First-principles data

B6PBi3Sb2 [P3m1], +0.8% uniaxial strain along [1-100]; PBEsol; V/N 18 Å^3/atom
scheelite yttrium orthoniobate; LDA; calculated E_g^dir 3.868 eV; vs lab value: YNbO4 (C2/c): optical gap 4.4 eV (luminescence excitation spectrum)
PbSi3 [P-4m2]; LDA; calculated band gap E_g 0.0 eV
YMnNiGe2 [No. 119]; LDA; magnetic moment 0.4 μB per atom
MnNb2Se6 [No. 12]; rVV10 (remark: not the ground state); calculated band gap E_g 0.0 eV
MoRu5 [Cmmm]; r²SCAN+rVV10; DOS within ~0.2 eV of E_F 1.067 states/eV per atom
Ta3Nb2Rh [P4/mmm], +1.5% biaxial strain in the (001) plane; MACE-MPA-0 (machine-learned potential); V/N 18 Å^3/atom
copper aluminium ditelluride (CuAlTe2) [No. 160]; AM05; DOS within ~0.2 eV of E_F 0.090 states/eV per atom
lithium trisilicate (Li2Si3O7) [No. 57], -1.6% uniaxial strain along [100]; r²SCAN+rVV10 (remark: doubtful); m_h* (harmonic average over directions) 5.142 m0
ThZrTiO6 [No. 8]; r²SCAN (remark: doubtful: two programs disagree under PBEsol); conduction-band effective mass 3.82 m0
TaSnS3Se [No. 6]; r²SCAN (remark: doubtful: it includes the strain energy of another functional's geometry); formation energy per atom -0.8 eV per atom
TbMnSb2 [No. 129], -1.2% biaxial strain in the (001) plane; HSE06; DOS within ~0.2 eV of E_F 0.315 states/eV per atom; spin polarization ratio near the Fermi energy 16.93 %; highest spin magnetic moment among all atomic sites 6.159 μB
Li2GeSe3 [No. 44]; PBEsol; V/N 23 Å^3/atom
C6H10F6N2Si [P2/c]; DD-r²SCANH; calculated E_g^dir 7.820 eV
tetragonal magnesium difluoride, +3% biaxial strain in the (110) plane; HSE06; calculated band gap E_g 9.1 eV; vs lab value: unstrained MgF2 (P42/mnm): optical gap 11.8 eV (single crystal, approximate one-photon absorption edge)
Hf3Zr2CrN6 [P2/m], +2% uniaxial strain along [100]; PBEsol; spin polarization ratio near the Fermi energy -6.14 %; uniaxial stress (tension positive) 6.312 GPa
Mo3Co4Sn2 [No. 164], +3.38% shear strain between [1-100] and [0001]; AM05; magnetic moment 0.6 μB per atom
InB3NP3 [No. 6], on the lattice of GaB3NP3; revTPSS; calculated band gap E_g 0.0 eV
NpB2C [No. 166]; PBEsol; formation energy per atom -0.2 eV per atom
BeFe2Si [Fm-3m]; r²SCAN; V/N 10 Å^3/atom
Nb8Au [No. 139]; vdW-DF-C09; calculated band gap E_g 0.0 eV
Ba2GaFe3O8 [P3]; r²SCAN (remark: not the ground state); magnetic moment 1.1 μB per atom
Ba3PbS4 [No. 123]; r²SCAN; conduction-band effective mass 0.27 m0
Sr2CaHf3O9 [No. 6]; MACE-MPA-0 (machine-learned potential); minimum optical phonon frequency ω_min at the Γ point (imaginary modes negative) 43.22 cm-1